- amorphous-phase AlF3, reaction Al(acac)2* + F* + Hacac(g) → Al(acac)3* + HF(g) at a top Al atom (originally bonded to 5 F), 1.39 nm² cell: HSE06-D3(BJ)//r²SCAN+rVV10 (remark: not checked against measurements; a state may be metastable; crowded by its periodic images; one site of one small amorphous model) reaction energy of ligand uptake 0.65 eV
- bare a-HfO2 slab, reaction Hf(hfac)2* + Hhfac(g) → Hf(hfac)3* + H* (on O) at a top Hf atom (originally bonded to 5 O), 1.19 nm² cell: RPBE//r²SCAN+rVV10 (remark: not checked against measurements; a state may be metastable; crowded by its periodic images; one patch of a glass that a learned potential made) reaction energy of ligand uptake -0.23 eV
- fluorinated α-Al2O3(0001), with 10.2 F per nm², reaction Al* + CO(g) → Al(CO)* at a top Al atom (originally bonded to 3 F and 3 O), in a rebuilt form of the surface, 1.37 nm² cell: rev-vdW-DF2//r²SCAN+rVV10 (remark: not checked against measurements; the starting site has a lower form; the surface has many rebuilt forms, and lower ones may exist) reaction energy of ligand uptake -0.80 eV